Calculated properties

- Zn (10-10) contact to 1L-MoSe<sub>2</sub>: r2SCAN+rVV10 change of vacuum level on adding the sheet 0.122 eV
- Cd (10-10) contact to 1L-SnS: r2SCAN+rVV10 change of vacuum level on adding the sheet -0.147 eV